Computed values

one CH4 molecule on free-standing monolayer h-BN with a ten-atom hole (two fused rings) whose 8 rim atoms each carry one H, the relaxed defect's two sides differ, and one is called the upper, at the transition state for passing through
functional: r2SCAN+rVV10
pore dilation, mean in-plane movement of the nearest H atoms away from the guest: 0.11 Å
pore dilation, mean in-plane movement of the nearest B atoms away from the guest: 0.12 Å